DFT results

According to DFT-HSE06, nitrogen on the oxygen site (N_O) in Hf1 O4 Zr1 in Pc, monoclinic (O site, 2 Hf + 2 Zr neighbours at a mean 2.19 Å, net moment 0 μB at charge +7 and 1 μB at charge +6, metastable form at charge +6) (remark: it has rearranged away from the named sites; one charge is never the lowest (negative U); an unsure charge correction; a lower structure may be missing; from an extrapolated curve; such barriers missed their lab check, and real ones can be far lower) has a classical electron-capture energy barrier from the crossing of the configuration-coordinate curves, initial charge +7 of 0.20 eV and an Eb (Marcus), electron capture, q = +7 of 0.13 eV. At the HSE06 ΔSCF on r2SCAN+rVV10 geometries level, a C atom (in C11H20O2; bonded to 4 C; C-C 1.53 to 1.57 Å) of reacted 2,2,6,6-tetramethyl-3,5-heptanedione (enol) (inserted into a surface Si-N bond) on amorphous Si₃N₄ with areal densities of 4.3 × 10¹⁴ NH₂/cm² and 4.3 × 10¹⁴ NH/cm² (surface concentration Γ = 0.43 nm⁻²) (remark: not checked against measurements; one small patch, and a learned potential made the glass; the surface is metastable, as it has a lower form; other products may be lower) shows a core-level C 1s binding-energy shift (relative to C bonded to 4 C in gaseous Hthd, 1.53, 1.53, 1.54 and 1.54 Å from its heavy neighbours) of -1.73 eV. At the r2SCAN+rVV10 level, H_ad–Co_Mo complex, free-standing 2H-phase MoS₂ single layer (remark: not checked against measurements) shows an E_bind (> 0 is attractive) for neutral pair from neutral constituents of 2.13 eV. According to DD-PBE0 on HSE06 geometries, germanium on the phosphorus site (Ge_P) in In1 P1 (spin-1/2 center with charge 0 and roughly C1 symmetry) (remark: sensitive to the k-mesh) has a total spin population on the Ge atoms of 0.27 electrons, a total spin population on the In atoms of 0.17 electrons and a total spin population on the P atoms of 0.56 electrons. According to PBEsol ΔSCF on r2SCAN+rVV10 geometries, an O atom (in C12H10Co2O6; bonded to C; one of 5 alike) of reacted dicobalt hexacarbonyl tert-butylacetylene (rearranged) on monoclinic ZrO₂(1̄11) hydroxylated to 4.5 bridged OH groups/nm² (surface concentration Γ = 0.75 nm⁻²) (remark: its lab check passed, but had no case like this; other products may be lower; less sure, as electrons probably drifted into a level that the hole pulls down) has a binding energy Eb of the oxygen 1s level with respect to the vacuum level of the surface without adsorbates (calibrated to one measured line) of 538.73 eV and an O 1s relative binding energy (substrate line set to zero) of 3.90 eV. According to TASK on r2SCAN geometries, GaAlAs₂:C (P-4m2, 12.5% of Ga sites, [C] = 1.4×10²¹ cm⁻³) (ordered alloy, neutral dopants in a periodic supercell, undoped r2SCAN lattice parameters, without SOC) (remark: not checked against measurements; its carriers are neither clearly free nor bound; the conduction band edge is ill-defined) has an energy change from undoped to doped crystal for the lowest majority-spin sublevel of the conduction band minimum of -1.268 eV, a lowest majority-spin CBM sublevel spectral weight of 27 %, an energy shift upon doping of the second-lowest majority-spin level of the split conduction band minimum of -0.131 eV, a majority-spin weight of the second-lowest level split from the CBM of 45 %, a ΔE on doping of the third-lowest level into which the CB edge splits, majority spin of 0.631 eV and a spectral weight of the third-lowest CBM-derived level (majority spin) of 16 %. At the DFT-HSE06 level, La_Hf in the TiN(001)–m-HfO₂(010)–TiN(001) capacitor stack with 3.7 surplus O per nm² (site in the monoclinic-phase HfO₂ film with 7 O bonds, 8.4 Å from the electrode's outermost plane at interface 1, 9.4×10¹³ cm⁻²) (remark: one site in one model) shows a defect charge state with EF aligned to the electrode Fermi level of -1 e, a Bader electrons gained by the electrode from the defect of -0.41, a shortest bond distance from the La atom, to a neighboring O of 2.240 Å and a Bader charge of the La atom of 2.18 e. At the PBE0-D3(BJ)/SMD//B3LYP-D4 level, neutral aqueous hydrolysis of TaO(OH)₂–OTaO(OH)₂ (a cluster mimicking Ta₂O₅) at the Ta–O bond (hydrolyzed in pure water, 4 more waters included explicitly) (remark: this method missed its lab check; the metal has fewer neighbors than in many solids, so may react far more easily than its film; the metal may hold too few waters; ωB97M-V's barriers on metals are below measured ones; forms with a further bridge, which can be much lower, were left out) shows an effective activation Gibbs energy at 25 °C (maximum rise above the lowest preceding minimum, reactants included) of 61.3 kJ mol⁻¹ and a log10 of the reaction rate per bond in 1/s from the Eyring equation for pure water at 25 °C of 2.1. According to optB88-vdW//rev-vdW-DF2, the reaction SiH(CH3)3* → Si(CH3)3* + H* on Mo(110) precovered with 2.3 (Cp) per nm² (1.75 nm² cell) (remark: the same calculation in rev-vdW-DF2 missed its lab check on clean surfaces' barriers; any barrier to entering the layer is left out) has an ETS − E(gas-phase reactant) of -0.69 eV. According to rev-vdW-DF2, the band of the Ga-O stretch of OH bonded to Ga (6 modes per cell) on OH/H-terminated GaAs(110) (one OH on each surface Ga, one H on each surface As) (A_cell = 1.4 nm²) has an intensity-weighted band centre (harmonic) of 598 cm⁻¹. At the harmonic transition-state theory on rev-vdW-DF2 level, the reaction CH3OH* → CH2OH* + H* on Ru(0001) precovered with 2.9 tmm per nm² (1.02 nm² cell, tmm: trimethylenemethane) (remark: this method missed its lab check on clean surfaces' barriers) shows a log10 kf(200 °C) in s⁻¹ of 3.6, a log10 kf(300 °C) in s⁻¹ of 4.7, a log10 kf(400 °C) in s⁻¹ of 5.6, a log₁₀(k_−1/s⁻¹), reverse step, per site with θ = 1 for each reacting adsorbate, T = 300 °C of 8.0 and a log10 of the reactive sticking coefficient at 300 °C, neglecting site blocking by the layer of -8.2. According to RPBE//rev-vdW-DF2, the reaction Si2H6* → 2 SiH3* on Si-terminated tetragonal WSi2(112) precovered with 12.9 O per nm² (1.24 nm² cell) (remark: the surface itself rearranges; may include a further rebuilding of the surface; only an estimate, as no saddle converged; the reactant is unbound in this method, so this means little) has an ETS − EIS, with the adsorbed reactant as initial state of 2.98 eV. At the r2SCAN ΔSCF on HSE06 geometries level, a C atom (bonded to 1 Cl at 1.77 Å and 3 Si at 1.87 to 1.88 Å; bonded to the added Cl; 1.0 Å into the 4H-SiC from the interface at the C face (000-1) of 4H-SiC) at a C dangling bond (backed by three Si) with added Cl (charge 0; 0.1 Å into the 4H-SiC from the interface at the C face (000-1) of 4H-SiC) in a stack of SiO2 on the polar faces of 4H-SiC (remark: atoms' shifts narrowly missed their lab check; one small model of the interface) shows a defect-induced shift in the C 1s binding energy of the same atom of 1.14 eV. According to DFT-r2SCAN, a Zn atom (neighbours O at 1.95, 1.96 and 2.02 Å; H at 1.62 Å; nearest metal Zn at 2.65 Å; 1.62 Å from the defect) at an O vacancy holding one H (charge -1; as H on metal; the missing O was bonded to 3 Zn; nearest metals Zn at 1.7 Å, Zn at 1.7 Å, Zn at 2.8 Å, Zn at 3.1 Å and In at 3.1 Å) in amorphous In-Zn oxide (In:Zn = 1:2) (remark: not checked against measurements; a learned potential made the glass; it may ionize in a larger cell; metals trap two of the electrons, and in HSE06 such forms are almost never as stable as charge +1; includes a lasting rearrangement of the glass; without the cell's charged background, about 0.2 eV higher per unit of positive charge; with the core hole its sign may differ) has an initial-state zinc 1s core-electron binding energy minus its mean value in the film without defects of 0.56 eV and a defect-induced initial-state shift in the Zn 1s binding energy of the same atom of 0.64 eV. According to HISS, the In interstitial at the a-SiO₂/a-InGaZnO₄ interface, structural model 2 (z = 3.7 Å into a-SiO₂ (z = 0 at interface 2), nearest bonded atoms 4 O at q = +3 and 1 O at q = +1) (remark: one site in one model; shallow levels aren't counted; includes a wider rearrangement of the stack) has a stable charge state at the a-InGaZnO₄ VBM of 3 e and a stable defect charge for the Fermi level at the bottom of the conduction band of amorphous InGaZnO₄ of 1 e. According to ωB97M-V//ωB97X-D3(BJ), IrH(PF₃)₃ + CH₄ → IrH₂(CH₃)(PF₃)₃ (gas phase, oxidative addition) has a transmission coefficient κ (Eckart tunneling, highest TS, 100 °C) of 1.8, a transmission coefficient κ (Eckart tunneling, highest TS, 200 °C) of 1.4, a transmission coefficient κ (Eckart tunneling, highest TS, 300 °C) of 1.3 and a transmission coefficient κ (Eckart tunneling, highest TS, 400 °C) of 1.2.